Computed values

Q: What does GGA-PBEsol give for WAlB (space group Cmcm) (remark: not checked against measurements)?
A: The electron-phonon coupling constant λ is 0.256, the transport electron-phonon coupling constant λ_tr (along a) is 0.251, the transport electron-phonon coupling constant λ_tr (along b) is 0.272, the transport electron-phonon coupling constant λ_tr (along c) is 0.247 and the logarithmic average phonon energy ω_log is 23.8 meV.

Q: What does LC-ωPBE-D3(BJ)/SMD//B3LYP-D4 give for the aqueous cleavage of the Ta-O bond of TaO(OH)2-OTaO(OH)2 (a cluster model of Ta2O5) by acid hydrolysis with H3O⁺ (2 further explicit waters, etchant at 1 mol/L, hydrolysis) (remark: this method missed its lab check; the metal has fewer neighbors than in many solids, so may react far more easily than its film; the metal may hold too few waters; ωB97M-V's barriers on metals are below measured ones; forms with a further bridge, which can be much lower, were left out)?
A: The Gibbs energy barrier at 25 °C (largest rise from the reactants or any minimum reached first) is 68.4 kJ/mol and the log10 of the Eyring rate per bond in s⁻¹ (25 °C, 1 mol/L of etchant) is 0.8.

Q: What does DFT-LDA give for Ca-doped tetragonal (P42/nmc) Hf0.5Zr0.5O2 with Ca on 6.25% of cation sites and compensating vacancies on 3.12% of O sites (fully relaxed, single Hf15Zr15Ca2O62 SQS) (remark: not checked against measurements; the tetragonal cell is distorted, and is tetragonal only on average)?
A: The mean optical permittivity is 5.22.

Q: What does GGA-PBEsol give for anatase-phase TiO2 in which 1 In and 1 Ta replace Ti atoms in a cell of 8 formula units (energetically most favorable arrangement found, stress-free cell (P2), referred to ideal anatase axes with a ≤ b, mechanically clamped single-domain response at 0 K) (remark: the same calculation in r2SCAN+rVV10 missed its lab check; a very soft mode makes the permittivity uncertain along one axis; functionals disagree over twofold along one direction; functionals disagree on whether it's polar; the cell is polar, so this may be a frozen ferroelectric's response; its symmetry isn't settled)?
A: The mean static permittivity is 164, the static permittivity along a is 233, the static permittivity along b is 233 and the static permittivity along c is 24.6.

Task: estimate the r2SCAN ΔSCF on r2SCAN+rVV10 geometries result for a surface Ga atom (bonded to 5 O; 4.1 Å below the adsorbate-free surface's top heavy atom) beside reacted GaMe3 (split into C2H6Ga (on O) and CH3 (on Ga)) on bare, unpassivated amorphous InGaZnO4 (0.86 nm⁻² coverage) (remark: its lab check passed, but had no case like this; one small patch, and a learned potential made the glass; other products may be lower).
Answer: core-level Ga 2p3/2 binding-energy shift (relative to the substrate's own line) 0.21 eV, initial-state part of the Ga 2p3/2 shift (relative to the substrate's own line) 0.12 eV and final-state (screening) part of the Ga 2p3/2 shift (relative to the substrate's own line) 0.09 eV

Q: What does harmonic transition-state theory on RPBE//rev-vdW-DF2 give for SiH2I* → SiH2* + I* on the Si-terminated NiSi2(111) surface (remark: no saddle, as the path falls straight to the products)?
A: The log10 of the forward rate constant in s⁻¹ (200 °C) is 6.1, the log10 of the forward rate constant in s⁻¹ (300 °C) is 7.2, the log10 of the forward rate constant in s⁻¹ (400 °C) is 7.9 and the log10 of the backward rate constant in s⁻¹ (300 °C, per site at unit coverages) is 6.7.

Task: estimate the r2SCAN+rVV10 result for the reaction Al(hfac)* + F* + Hhfac(g) → Al(hfac)2* + HF(g) at a top Al atom (originally bonded to 3 F and 3 O) on α-Al2O3(0001) slab with a fluorinated surface holding 10.2 F per nm² (reconstructed surface, 1.37 nm² cell) (remark: not checked against measurements; a state may be metastable; the starting site has a lower form; the surface has many rebuilt forms, and lower ones may exist).
Answer: reaction energy of the ligand's uptake -0.03 eV

Q: What does rev-vdW-DF2//r2SCAN+rVV10 give for MoO2Cl2 adsorbed on a full inhibitor layer of bis(dimethylamino)dimethylsilane (bound by SiMe2(NMe2)2 + H* → SiC4H12N* + C2H7N; 2.3 per nm²), less one molecule per cell, on hydroxylated monoclinic ZrO2(-111), with 4.5 bridging OH per nm² (1.33 nm² cell) (remark: not checked against measurements)?
A: The molecular adsorption energy (negative if bound) is -2.34 eV.

Q: What does PBEsol on HSE06 geometries give for the N–Zn complex (NSi–ZnSi) in diamond cubic silicon (charge 0, spin 1/2, about Cs symmetry, nucleus: Zn with 3 Si at 2.39 to 2.48 Å and 1 N at 2.40 Å, part of the defect, 2.48 Å from the atom with the most spin)?
A: The quadrupole coupling eQVzz/h of ⁶⁷Zn is -27.2 MHz and the net spin on the atom (in its Voronoi cell) is 0.082 electrons.

Q: What does CCSD(T)//PBE0-D3(BJ) give for the gas-phase reaction Si(NH2)(OMe)3 → Si(NH2)(OMe)2 + OMe (remark: not checked against measurements)?
A: The bond dissociation enthalpy at 298 K is 520.5 kJ/mol.

Q: What does detailed balance with unit sticking on r2SCAN+rVV10//rev-vdW-DF2 give for WOCl adsorbate on the silicon-terminated (112) face of tetragonal-phase WSi2 (remark: the same calculation in rev-vdW-DF2 missed its lab check on binding energies)?
A: The log10 of the desorption rate constant in s⁻¹ (200 °C) is -47.3, the log10 of the desorption rate constant in s⁻¹ (300 °C) is -35.8 and the log10 of the desorption rate constant in s⁻¹ (400 °C) is -27.8.

Task: estimate the r2SCAN with half a core hole result for an O atom (neighbours Ga at 1.94 Å (which has 5 O), Zn at 2.00 Å (5 O), In at 2.10 Å (5 O)) in amorphous mixed oxide of indium, gallium and zinc in the atomic proportions 2:1:1 (quenched, defect-free, sample ID 1, 1 eV broadening applied, energy calibrant: measured ZnO peak) (remark: such values missed their lab check; a learned potential made the glass).
Answer: onset of the O K-edge absorption (where the cross-section reaches 0.25 Mb) 531.76 eV, centroid of the O K-edge absorption (over 528 to 548 eV) 538.53 eV, peak energy of the O K-edge absorption (1st of 3 peaks) 535.2 eV, peak energy of the O K-edge absorption (2nd of 3 peaks) 537.8 eV and peak energy of the O K-edge absorption (3rd of 3 peaks) 540.5 eV

Task: estimate the ωB97M-V/SMD//B3LYP-D4 result for the aqueous cleavage of the Si-O bond of Si(OH)2-O in the ring Si(OH)2O(Si(OH)2O)3 (a cluster model of SiO2) by HF with H3O⁺ (explicit solvation by 3 extra waters, 1 molar etchant in preassociated form, associative channel) (remark: this method missed its lab check; the change with temperature is unreliable).
Answer: Gibbs energy barrier at 80 °C (largest rise from the reactants or any minimum reached first) 57.7 kJ/mol and log10 of the Eyring rate per bond in s⁻¹ (80 °C, 1 mol/L of preassociated etchant) 4.3

Task: estimate the ωB97M-V//ωB97X-D3(BJ) result for the gas-phase ion-pair formation e⁻ + MoCp2Me2 → MoCpMe2⁺ + Cp⁻ + e⁻ (remark: not checked against measurements; a ground state's spin is unsure).
Answer: thermochemical threshold energy at 0 K 8.08 eV

Task: estimate the r²SCAN result for a Ga atom (bonded to 4 O at 1.82 to 2.00 Å) in amorphous mixed oxide of indium, gallium and zinc in the atomic proportions 2:2:1 (quenched structure 5, no defects) (remark: such values missed their lab check; a learned potential made the glass).
Answer: quadrupole coupling C_Q of ⁷¹Ga 25.2 MHz and field-gradient asymmetry η 0.61

Q: What does transition-state theory on r2SCAN+rVV10 give for the reaction O-H* + Si2Cl6 → O-Si(SiCl3)Cl2* + HCl (first ligand exchange; SiCl3 = trichlorosilyl) on hydroxylated β-Ga2O3(010) with 5.8 terminal and 5.8 bridging OH/nm² (1.37 nm² surface cell) (remark: this method missed its lab check on barriers; a lower path may exist)?
A: The log10 of the rate constant of crossing the barrier in s⁻¹ (from the adsorbed state, 100 °C) is 11.5, the log10 of the rate constant of crossing the barrier in s⁻¹ (from the adsorbed state, 200 °C) is 11.7, the log10 of the rate constant of crossing the barrier in s⁻¹ (from the adsorbed state, 300 °C) is 11.8 and the log10 of the rate constant of crossing the barrier in s⁻¹ (from the adsorbed state, 400 °C) is 11.9.